Within DFT-LDA, triclinic Ba2Hg2O3I2 (space group P-1, triclinic) is found to have a mass per unit volume of 7.13 g/cc. trigonal MoCrReB6 (space group P3m1, trigonal) (non-spin-polarized) was studied in DFT (r2SCAN), where its mass per unit volume equals 8.51 g/cc, its atomisation energy per atom equals 6.38 eV/atom and its total density of states (TDOS) at E_F equals 0.31 per eV per atom.